Computed values

[HSE06 ΔSCF on r2SCAN+rVV10 geometries] amorphous SiO2 with 4.1 OH per nm², Cl atom (in Cl2Si; bonded to Si; one of 2 alike) of reacted SiCl2 (inserted into a surface Si-O bond), coverage 0.69 per nm² (remark: not checked against measurements; one small patch, and a learned potential made the glass; the surface is metastable, as it has a lower form; other products may be lower): core-level Cl 2p3/2 binding-energy shift (relative to Cl bonded to Si in gaseous SiCl2) = -0.58 eV